Calculated properties

formula, symmetry, functional, R at λ = 450 nm [%], R at λ = 550 nm [%], R at λ = 633 nm [%], R at λ = 650 nm [%]
ordered Ta0.8Nb0.2Rh, P4/mmm, r2SCAN, 58, 60, 55, 54
Ga2Pd6Sc, C2/m, r2SCAN, 49, 49, 54, 55
AgAs2BaMn, I-4m2, r2SCAN, 34, 34, 29, 28
MoV2W6, P-3m1, r2SCAN, 53, 54, 58, 58
RhPdSn, Pnma, r2SCAN, 47, 54, 55, 56
Ga3La3Ni2, C2/m, r2SCAN, 57, 55, 57, 58
La3Mg3Pd2Pt, P-62m, r2SCAN, 41, 58, 64, 65
Au3RuY4, P4/mmm, r2SCAN, 32, 52, 49, 50
Au3Ba2Ge4Pt, P-4m2, r2SCAN, 43, 56, 52, 52
CsMo3Se3, P63/m, r2SCAN+rVV10, 40, 37, 33, 32
Zr4PtCu, P4/mmm, r2SCAN, 59, 62, 61, 61
BaRhCuSb2, P4/nmm, r2SCAN, 45, 40, 48, 49
ScIrIn2, Cmcm, r2SCAN, 53, 51, 52, 52
MgRh3Ta2, P4/mmm, r2SCAN, 51, 54, 56, 56
AuPd2Rh, R-3m, r2SCAN, 65, 69, 70, 71
BaO3Sc, Pm-3m, r2SCAN, 3, 3, 11, 13